V_O–2H complex near the a-SiO2/a-InGaZnO4 interface in model 2, 1.2 Å into the a-InGaZnO4 from interface 1 by r2SCAN meta-GGA (remark: one site in one model; the defect moves or rebonds away from this site; a nearby site is lower; a lower structure may be missing; the passivant doesn't stay bonded at the defect; includes a wider rearrangement of the stack; not checked against measurements) -> binding energy (positive if bound) relative to 2 free H atoms (charge +2 before and after) 5.42 eV